Task: estimate the r²SCAN+U result for Ti$_6$Fe$_6$Zn$_{11}$O$_{32}$ in C2/m.
Answer: shear modulus of elasticity 66 GPa and elastic modulus 176 GPa

Q: What does r²SCAN give for YNdB$_2$N$_4$ in C2?
A: The shear modulus of elasticity is 74 GPa and the elastic modulus is 193 GPa.

Q: What does r²SCAN give for Hf$_4$RbN$_5$ in P-6m2?
A: The shear modulus of elasticity is 103 GPa and the elastic modulus is 258 GPa.

Task: estimate the r²SCAN result for Zr2BeB3 in R-3.
Answer: shear modulus of elasticity 200 GPa and elastic modulus 454 GPa

Q: What does r²SCAN give for Ti9Be4C9 in R-3m?
A: The shear modulus of elasticity is 205 GPa and the elastic modulus is 479 GPa.

Task: estimate the r²SCAN result for V$_4$Mg$_5$O$_9$ in P-31m.
Answer: shear modulus of elasticity 116 GPa and elastic modulus 285 GPa

Q: What does r²SCAN+rVV10 give for SnMgLiNaSe$_4$ in I-4?
A: The shear modulus of elasticity is 9 GPa and the elastic modulus is 24 GPa.

Task: estimate the r²SCAN result for Cu3PS4 in Pmn21.
Answer: shear modulus of elasticity 39 GPa and elastic modulus 102 GPa

Task: estimate the r²SCAN+rVV10 result for Sc$_2$Sr$_3$O$_5$Te in P4/mmm.
Answer: shear modulus of elasticity 51 GPa and elastic modulus 130 GPa

Task: estimate the r²SCAN+rVV10 result for Mg34SiTe36 in P-4m2.
Answer: shear modulus of elasticity 13 GPa and elastic modulus 35 GPa

Q: What does r²SCAN+rVV10 give for Na$_{16}$Li$_4$H$_2$(CH$_3$)(CN$_2$)$_8$(NH$_2$) in P1?
A: The shear modulus of elasticity is 18 GPa and the elastic modulus is 46 GPa.

Task: estimate the r²SCAN result for MgCu$_4$Ca$_3$N$_4$ in P-4m2.
Answer: shear modulus of elasticity 56 GPa and elastic modulus 143 GPa